Calculated properties

* KLi2LuSb2 in P-3m1, (11-20) surface, 9.2 Å film: PET-OMAD-S (machine-learned potential) specific surface energy 0.5 J/m²
* Nb4SeS in Imma: GFN1-xTB (tight binding) (remark: doubtful: it relaxed to a cell whose proportions differ from the given one's by over 8%) D(E) averaged from about 0.4 eV below to about 0.4 eV above EF 1.666 states/eV per atom, excess enthalpy over a mechanical mixture of P4/nmm Nb2Se and P4/nmm Nb2S -2.852 meV/atom
* C2HO2 in P2_1/m: r²SCAN+D3(BJ) cell parameter a 6.073 Å, lattice parameter b 5.105 Å, cell length c 6.085 Å
* (100) SrCa4Ag2 surface in P2_1/m, 7.7 Å thick: r²SCAN avg. NN distance rNN 3.125 Å, separation of the film's two opposite outermost atomic planes 5.909 Å, minimum atomic pair distance r_min 3.085 Å
* (001) CoPS surface in P2_1/c, 13.3 Å thick: r²SCAN IP 5.2 eV
* Mg2CdHgTe4 in Amm2, point defect Bi(Te) (next to 1 Cd, 1 Hg and 2 Mg), 1 out of 16: LDA (remark: doubtful: it includes the strain energy of another functional's geometry) substitution energy E_sub 2.1 eV
* ZrTi2VSi8 in Amm2: r²SCAN cell parameter a 7.137 Å, lattice parameter b 3.546 Å, cell length c 13.76 Å
* CsKS in P4/nmm, point defect Va(Cs)⁰, 24-atom supercell, referenced to the pure elements: PBEsol defect formation enthalpy ΔHf 2.8 eV